DFT-r2SCAN run on tetragonal La₂Co₄Ge₃Sb [P4mm, No. 99] finished: volume = 18.2 Å³ per atom
DFT-r2SCAN run on CaCo2Ge2 [I4/mmm] finished: formation energy = -0.40 eV per atom
DFT-r2SCAN run on orthorhombic K₂PtCl₃F [Amm2, No. 38] finished: density = 3.71 g/cm³, energy above competing phases = 19 meV/atom, cohesive energy = 3.50 eV/atom
r²SCAN0 run on alpha-lithium oxide finished: magnetic moment = 0.00 μB per atom
DFT-PBE run on rhombohedral U₃P₃S [R3c, No. 161] finished: density = 10.11 g/cm³, energy above competing phases = 7 meV/atom, cohesive energy = 5.72 eV/atom, states at Fermi level = 1.58 per eV per atom
DFT-r2SCAN run on tetragonal RaBa₂WO₆ [I4/m, No. 87] finished: formation energy = -2.82 eV per atom
r²SCAN+rVV10 run on SiBO3F [P21] finished: volume = 10.4 Å³ per atom
DFT-r2SCAN run on FeGa2Se4 [I-42m] finished: formation energy = -0.62 eV per atom